compound & space group & system & method & result \\
\hline
W8Hg & I4/mmm & +2.4% uniaxial strain along [001] & DFT (r2SCAN) & lowest optical-branch frequency at the BZ center (negative for an imaginary mode) 58.32 1/cm \\
CdHgZn2Se4 & P3m1 & - & hybrid DFT (HSE06) & theoretical bandgap energy 1.1 eV \\